compound; case; method; remark; stable charge state at the a-InGaZn4O7 VBM [e]; stable charge state at the CBM of amorphous InGaZn4O7 [e]
an O vacancy with 2 N in place of 2 O beside it near the interface of amorphous Al2O3 on amorphous InGaZn4O7; 0.1 Å into the amorphous Al2O3 from interface 1; TASK; "one site in one model; shallow levels aren't counted; the defect moves or rebonds away from this site; includes a wider rearrangement of the stack"; 4; 0.00